When MgCo4Ga3 (No. 166) is calculated with HISS, the density of states N(E) averaged over approximately EF ± 0.2 eV is 0.155 states/eV per atom.
When Pd3NiSe6 (No. 146) is calculated with DFT-PBEsol (remark: doubtful), the density of states N(E) averaged over approximately EF ± 0.4 eV is 0.495 states/eV per atom.
We ran DFT-PBEsol on neutral interstitial boron in Ba2PtInO6 (No. 225) (simulation box of 30 atoms) and found that its density of states N(E) averaged over approximately EF ± 0.4 eV is 0.097 states/eV per atom.
We ran WC on CsCl2 (No. 12) and found that its calculated minimum direct band gap is 2.547 eV.
When L10 AuCu (No. 123) is calculated with hybrid DFT (HSE06), the calculated Eg is 0.00 eV.
When Ga3Al2B3P8 (No. 16) is calculated with DFT-PBEsol, the CBM effective mass is 0.39 m_e.
When a neutral Pt-on-Sb antisite in LiMgPtSb (F-43m) (32-atom cell) is calculated with DFT-PBEsol, the density of states N(E) averaged over approximately EF ± 0.4 eV is 0.209 states/eV per atom.
When W2TiVO8 (No. 44) is calculated with AM05, the density of states N(E) averaged over approximately EF ± 0.4 eV is 0.509 states/eV per atom.
We ran SevenNet-l3i5 (machine-learned potential) on neutral interstitial hydrogen in AuCu3-type UAl3 (32-atom supercell, U-rich conditions) and found that its defect formation energy is -0.72 eV.
We ran hybrid DFT (HSE06) on Al substituting for Mg in MgLaNi2P2 (P-3m1) (1 in 4) and found that its density of states N(E) averaged over approximately EF ± 0.4 eV is 0.302 states/eV per atom.
We ran HISS on stibnite Sb2S3 (No. 62) and found that its calculated largest Eg near the Fermi energy is 2.058 eV and its calculated energy gap between occupied and unoccupied states is 2.058 eV. In experiments on Sb2S3 (Pnma), the band gap is 1.7 eV (antimonite).
When Ta substituting for Ca in Ca2Al2O5 (Ima2) (1 in 8) is calculated with BEEF-vdW, the total magnetization of the cell is 0.999 μB and the largest local spin magnetic moment μ_spin is 0.609 μB.